## gaseous HfBr2, name: hafnium dibromide
G0W0@ωB97X-D3(BJ)//ωB97X-D3(BJ) results
remark: not checked against measurements; spin-contaminated
binding energy of occupied level 7 (counted from the highest, with levels of like energy grouped): 24.0 eV

## MoP (P6̄m2, #187), Ca atom occupying a Mo lattice site, rich limits from the elemental reference phases or the onset of spontaneous vacancy formation, neglecting secondary compound phases
RPBE on r2SCAN geometries results
remark: not checked against measurements
solution energy (Mo-rich, Ca from bulk Ca): 1.69 eV
solution energy (P-rich, Ca from bulk Ca): 0.43 eV

## α-SnO (P4/nmm, #129), F atom occupying an O lattice site complexed with a Na atom occupying a Sn lattice site, charge 0, atom: O with 3 Sn at 2.14 to 2.16 Å and 1 Na at 2.27 Å, 2.3 Å from the defect
HSE06 ΔSCF on r2SCAN geometries results
remark: such values missed their lab check
core-level O 1s binding-energy shift (relative to the perfect crystal): -0.32 eV

## N dangling bond bonded to two Si, close to the interface of Si₃N₄ on (001) Si, 1.6 Å into the amorphous Si3N4 from interface 2, total charge -1, reaction: N-H → bare N + H in a nearby bond
r2SCAN + harmonic transition-state theory results
remark: one path at one site in one model; the bonds that change differ from those named; the products have a lower arrangement; only H's modes are counted, with one too many at the saddle; no tunnelling; not checked against measurements
kinetic isotope effect on the reverse rate, hydrogen over deuterium (at 125 °C): 1.1
kinetic isotope effect on the reverse rate, hydrogen over deuterium (at 400 °C): 1.0

## amorphous oxide with a metal composition of In:Ga:Zn = 4:1:1, hydroxyl's O at interstitial H (charge +1)
r2SCAN with half a core hole results
remark: such values missed their lab check; a learned potential made the glass; some sites aren't minima in HSE06; some sites include a lasting rearrangement of the glass
onset of the O K-edge absorption (where the cross-section reaches 0.25 Mb, with 1 eV broadening, calibrated to ZnO's measured peak, mean over the 6 sites where it's bonded to 2 In and 1 Zn): 533.14 eV
onset of the O K-edge absorption (where the cross-section reaches 0.25 Mb, with 1 eV broadening, calibrated to ZnO's measured peak, mean over the 11 sites where it's bonded to 3 In): 533.20 eV
centroid of the O K-edge absorption (over 528 to 548 eV, with 1 eV broadening, calibrated to ZnO's measured peak, mean over 30 sites): 539.94 eV
centroid of the O K-edge absorption (over 528 to 548 eV, with 1 eV broadening, calibrated to ZnO's measured peak, lowest of 30 sites): 539.22 eV
centroid of the O K-edge absorption (over 528 to 548 eV, with 1 eV broadening, calibrated to ZnO's measured peak, highest of 30 sites): 540.50 eV
scatter (1σ) of the centroid of the O K-edge absorption (over 30 sites): 0.28 eV

## amorphous oxide with a metal composition of In:Ga:Zn = 2:1:2, O atom (neighbours Ga at 1.90 Å (which has 4 O), Zn at 2.02 Å (4 O), In at 2.13 Å (5 O), In at 2.32 Å (5 O); 1.67 Å from the defect) at an O vacancy (charge +2; the missing O was bonded to 2 In, 1 Ga and 1 Zn; nearest metals Ga at 1.6 Å, Zn at 2.1 Å, In at 2.6 Å, In at 2.8 Å and Zn at 3.4 Å), broadened by 1 eV, energy scale aligned to the experimental peak of ZnO
r2SCAN with a full core hole results
remark: such values missed their lab check; a learned potential made the glass
onset of the O K-edge absorption (where the cross-section reaches 0.25 Mb): 532.05 eV
centroid of the O K-edge absorption (over 528 to 548 eV): 538.74 eV
peak energy of the O K-edge absorption (1st of 4 peaks): 534.2 eV
peak energy of the O K-edge absorption (2nd of 4 peaks): 538.9 eV
peak energy of the O K-edge absorption (3rd of 4 peaks): 544.1 eV
peak energy of the O K-edge absorption (4th of 4 peaks): 546.7 eV

## gas-phase reaction Al(CH₃CH(CH₃)O)(CH₃)₂ + CH₃CH₂OH → Al(CH₃CH₂O)(CH₃)₂ + CH₃CH(CH₃)OH
ωB97X-D3(BJ) results
activation entropy at 298 K and 1 bar (from separated reactants, singlet path): -196.4 J/(mol K)
zero-point contribution to the activation enthalpy (from separated reactants, singlet path): -2.8 kJ/mol

## MgZnO2 (Pmc21) with W on 6.25% of the Mg sites (1.3×10²¹ cm⁻³), ordered alloy, periodic array of neutral dopants, at the undoped r2SCAN lattice, site symmetry m, no spin-orbit coupling
LAK on r2SCAN geometries results
remark: not checked against measurements; another form is close in energy, and other methods may prefer it
theoretical mean energy of the minority-spin impurity band in the gap (above the valence band edge): 2.77 eV
theoretical bottom of the minority-spin impurity band in the gap (above the valence band edge): 2.38 eV
theoretical top of the minority-spin impurity band in the gap (above the valence band edge): 2.87 eV
filling of the minority-spin impurity band in the gap: 100 %
share on W of the minority-spin impurity band in the gap: 25 %
share on W's neighbors of the minority-spin impurity band in the gap: 15 %

## reaction Ru(Me-amd)2(CO)2* → Ru(Me-amd)(CO)2* + Me-amd* on Al-terminated RuAl(100) precovered with 13.6 H per nm², 1.61 nm² cell, Me-amd: N,N'-dimethylacetamidinate
r2SCAN+rVV10//rev-vdW-DF2 results
remark: the same calculation in rev-vdW-DF2 missed its lab check on clean surfaces' barriers; the barrier may be far too high, as the path may not begin at the reactant's lowest pose; DFT didn't follow the whole path
activation barrier from the adsorbed reactant: 1.19 eV

## Al(iPr-amd)I2(ads) → AlI₂(ads) + iPr-amd(ads) on Ni₂Al₃(101̄1) with Al termination, iPr-amd: N,N'-diisopropylacetamidinate
harmonic transition-state theory on RPBE//rev-vdW-DF2 results
remark: the barrier may be far too high, as the path may not begin at the reactant's lowest pose; only an estimate, as no saddle converged; the reactant is unbound in this method, so this means little
log10 of the forward rate constant in s⁻¹ (200 °C): 6.1
log10 of the forward rate constant in s⁻¹ (300 °C): 7.6
log10 of the forward rate constant in s⁻¹ (400 °C): 8.6

## a-SiO₂ (1 OH per 6 Si, Si₃₆O₇₅H₆ supercell), reaction Si-O + HBr → Si-Br + H-O of one molecule with one Si-O bond, at one typical 1.61 Å bond of the attacked SiO4 unit, leaving O shared by 2 Si with a bond angle of 170°, transition-state values
r2SCAN+rVV10 results
remark: the glass is a bond-switching model; the attacked bond doesn't fully break; a higher saddle may lie on the way
distance from the attacked Si to the leaving O: 1.81 Å
distance from the attacked Si to the molecule's Br: 2.86 Å
distance from the molecule's Br to the transferred H: 3.64 Å
distance from the leaving O to the transferred H: 0.99 Å

## Ge-O bond breaking in the cluster Ge(GeH₃)(OH)₂-OGeH₃, modelling the native oxide of germanium, by HF₂⁻ in aqueous solution, 3 additional explicit water molecules, 1 M etchant, associative mechanism
ωB97M-V/SMD//B3LYP-D4 results
remark: this method missed its lab check; the change with temperature is unreliable
Gibbs energy barrier at 80 °C (largest rise from the reactants or any minimum reached first): 52.4 kJ/mol
log10 of the Eyring rate per bond in s⁻¹ (80 °C, 1 mol/L of etchant): 5.1

## YF₃ bulk phase (Pnma), etch reaction YF3(s) + 3 HI(g) → YI3(g) + 3 HF(g)
RPBE//r2SCAN+rVV10 results
remark: only r2SCAN+rVV10 has a lab check's verdict
overall reaction energy per atom removed: 3.10 eV

## decomposition of adsorbed MoF₅ to adsorbed MoF₄ and adsorbed F on silicon-terminated tetragonal MoSi₂(112) with 16.9 extra silicon atoms preadsorbed per square nanometer, slab area 1.24 × 10⁻¹⁴ cm² per cell
harmonic transition-state theory on r2SCAN+rVV10//rev-vdW-DF2 results
remark: the same calculation in rev-vdW-DF2 missed its lab check on clean surfaces' barriers; the layer has a lower arrangement that the search missed; the surface itself rearranges; counts from the reactant's rearranged layer; no saddle, as the path falls straight to the products; may be too fast, as any rise to the separated fragments isn't counted
log10 of the reaction probability per collision from the gas (300 °C): 0.0

## a-InGaO (In:Ga = 3:1), O atom (bonded to 2 In and 1 Ga; 3.62 Å from the defect) at an O vacancy (charge +2; the missing O was bonded to 2 In and 2 Ga; nearest metals Ga at 2.2 Å, Ga at 2.3 Å, In at 2.3 Å, In at 2.4 Å and Ga at 3.6 Å)
r2SCAN results
remark: such values missed their lab check; a learned potential made the glass
quadrupole coupling C_Q of ¹⁷O: 5.07 MHz
field-gradient asymmetry η: 0.74

## SiF₂N(CH₃)₂(ads) → SiFN(CH₃)₂(ads) + F(ads) on clean Si-terminated ZrSi₂(021), axes c < a < b
harmonic transition-state theory on optB88-vdW//rev-vdW-DF2 results
remark: the same calculation in rev-vdW-DF2 missed its lab check on barriers
log10 of the forward rate constant in s⁻¹ (200 °C): -0.2
log10 of the forward rate constant in s⁻¹ (300 °C): 2.0
log10 of the forward rate constant in s⁻¹ (400 °C): 3.6
log10 of the backward rate constant in s⁻¹ (300 °C, per site at unit coverages): 3.7

## a-GaZnO (Ga:Zn = 1:2), O atom (of a hydroxyl; neighbours Ga at 1.88 Å (which has 4 O), Zn at 1.98 Å (4 O), Zn at 2.24 Å (5 O); H at 1.003 Å; 1.0 Å from the defect) at interstitial H (charge +1; as a hydroxyl; nearest metals Ga at 2.4 Å, Zn at 2.5 Å, Zn at 2.5 Å, Zn at 2.6 Å and Zn at 2.8 Å), broadened by 1 eV, energy scale aligned to the experimental peak of ZnO
r2SCAN with a full core hole results
remark: not checked against measurements; a learned potential made the glass; includes a lasting rearrangement of the glass
peak cross-section of the O K-edge absorption (1st of 2 peaks): 1.12 Mb
peak cross-section of the O K-edge absorption (2nd of 2 peaks): 1.84 Mb

## InGaZnO4 (P2/m), N on O's site next to N on O's site, Ga and Zn ordered in rows, charge -1, spin 1/2, on the O site with 2 Ga and 2 Zn at a mean 2.03 Å and the O site with 2 Ga and 2 Zn at a mean 2.03 Å, about C1 symmetry, nucleus: N with 2 Ga at 1.91 to 1.94 Å and 1 Zn at 1.98 Å, part of the defect and with the most spin
DD-PBE0 on HSE06 geometries results
isotropic ¹⁴N hyperfine coupling a: 30.4 MHz
axial ¹⁴N hyperfine coupling b (A∥ = a + 2b): 38.9 MHz
quadrupole coupling eQVzz/h of ¹⁴N: 4.57 MHz
net spin on the atom (in its Voronoi cell): 0.841 electrons

## hydroxylated m-ZrO₂(001) with 7.5 bridging OH/nm², band of the O-H stretch of hydrogen-bonded OH bonded to two Zr (4 modes per cell), computational cell 1.1 nm² in area
rev-vdW-DF2 results
remark: not checked against measurements
infrared intensity (per cell, field normal to the surface): 13 km/mol

## the reaction Al(CH3)F* → Al(CH3)* + F* on Pt(111)
RPBE//rev-vdW-DF2 results
remark: this method puts whole depositions too far uphill; a bond is so stretched that an adsorbate may be little more than its pieces
reaction energy (each species adsorbed separately): 1.71 eV

## wurtzite AlN with Sr on 25% of the cation sites and Ge on 25% of the cation sites, stress-free, one quasi-random Al24Sr12Ge12N48 cell
HSE06 results
remark: the same calculation in r2SCAN+rVV10 missed its lab check
optical permittivity perpendicular to c: 4.85
optical permittivity along c: 4.92

## H-terminated 2×1 surface of 3C-SiC(001), neutral P atom on C's site, slab model with a 1.52 nm² lateral cell
rev-vdW-DF2//r2SCAN+rVV10 results
remark: r2SCAN+rVV10 missed its lab check; a carrier lies partly on the slab's underside
segregation energy from the eighth atomic layer to the second atomic layer (negative if favourable): -0.47 eV
segregation energy from the eighth atomic layer to the fourth atomic layer (between the dimer rows) (negative if favourable): -0.04 eV
segregation energy from the eighth atomic layer to the fourth atomic layer (under a dimer row) (negative if favourable): 0.46 eV
segregation energy from the eighth atomic layer to the sixth atomic layer (negative if favourable): 0.19 eV

## Zn₃MgSe₄ (P4̄3m, #215), B atom occupying a Mg lattice site, ordered phase of the alloy
r2SCAN with HSE06 band edges results
remark: this method missed its lab check
highest stable charge: 1 e
lowest stable charge: 0.00 e

## gaseous FeCp(CO)2, name: dicarbonyl(cyclopentadienyl)iron
G0W0@ωB97X-D3(BJ)//ωB97X-D3(BJ) results
remark: not checked against measurements
binding energy of occupied level 19 (counted from the highest, with levels of like energy grouped): 18.3 eV
binding energy of occupied level 20 (counted from the highest, with levels of like energy grouped): 18.3 eV
binding energy of occupied level 21 (counted from the highest, with levels of like energy grouped): 18.4 eV
binding energy of occupied level 22 (counted from the highest, with levels of like energy grouped): 18.7 eV
binding energy of occupied level 23 (counted from the highest, with levels of like energy grouped): 22.9 eV
binding energy of occupied level 24 (counted from the highest, with levels of like energy grouped): 27.4 eV